Computed values

crystal, symmetry, system, method, remark, result
V2N (divanadium nitride), P-31m, "palladium replacing nitrogen, the lowest of the inequivalent sites", DFT-r2SCAN, -, Bader charge of Pd -1.48 e; magnetic moment of Pd 0 μB; relaxation volume 14.3 Å³; shortest Pd-V distance 2.21 Å
additional palladium atom in the amorphous W36Si14N50 matrix, -, "relaxed from the largest voids, mean over sites", DFT-r2SCAN, a learned potential made the glass, Bader charge of Pd (at the easiest hop's saddle) -0.05 e; Bader volume of Pd (at the easiest hop's saddle) 18.7 Å³; magnetic moment of Pd (at the easiest hop's saddle) 0 μB; distance from Pd to its nearest atom (at the easiest hop's saddle) 2.21 Å
additional palladium atom in the amorphous TiB2 matrix, -, "relaxed from the largest voids, mean over sites", DFT-r2SCAN, a learned potential made the glass, Bader charge of Pd (at the easiest hop's saddle) -0.54 e; Bader volume of Pd (at the easiest hop's saddle) 17.5 Å³; magnetic moment of Pd (at the easiest hop's saddle) 0 μB; distance from Pd to its nearest atom (at the easiest hop's saddle) 2.04 Å
ScAl, Pm-3m, palladium replacing scandium, DFT-r2SCAN, -, Bader charge of Pd -2.07 e; magnetic moment of Pd 0 μB; relaxation volume -7.4 Å³; shortest Pd-Al distance 2.67 Å; shortest Pd-Sc distance 3.38 Å
TiSi, Pnma, "Pd migration by the vacancy mechanism, on Ti's site, paired with a vacancy of Ti, axes b < c < a", DFT-r2SCAN, -, Bader charge of Pd (in the lowest state) -0.53 e; magnetic moment of Pd (in the lowest state) 0 μB; relaxation volume (in the lowest state) -2.0 Å³; shortest Pd-Si distance (in the lowest state) 2.47 Å; shortest Pd-Ti distance (in the lowest state) 3.18 Å
Mo2C (molybdenum hemicarbide), Pbcn, palladium replacing molybdenum, DFT-r2SCAN, -, Bader charge of Pd -0.14 e; magnetic moment of Pd 0 μB; relaxation volume 0.5 Å³; shortest Pd-C distance 2.12 Å